First-principles data

| Formula | Functional | Remark | Result |
|---|---|---|---|
| Pt₃Au–HfO₂ interface | r2SCAN with HSE06 band edges | a learned potential made the glass; doubtful | p-type Schottky barrier height 2.81 eV |
| Fe–HfO₂ interface | r2SCAN with HSE06 band edges | a learned potential made the glass; doubtful | p-type Schottky barrier height 3.72 eV |
| LaPt on amorphous ZrO2 | r2SCAN with HSE06 band edges | a learned potential made the glass; doubtful | p-type Schottky barrier height 4.42 eV |
| Ta₀.₆Ge₀.₄O₂.₃ gate dielectric on 4H-SiC | r2SCAN with hybrid band edges | a learned potential made the glass | valence-band offset ΔE_v (hole barrier) 2.49 eV |
| Pd3Hf on amorphous ZrO2 | r2SCAN with HSE06 band edges | a learned potential made the glass; doubtful | p-type Schottky barrier height 3.63 eV |
| Pt₃Ir–Al₂O₃ interface | r2SCAN with HSE06 band edges | a learned potential made the glass; doubtful | p-type Schottky barrier height 3.03 eV |
| B₂Hf₂O₇ gate dielectric on GaN | r2SCAN with hybrid band edges | a learned potential made the glass | valence-band offset ΔE_v (hole barrier) 1.37 eV |
| Pt₃Os–HfSiO₄ interface | r2SCAN with HSE06 band edges | a learned potential made the glass; doubtful | p-type Schottky barrier height 3.62 eV |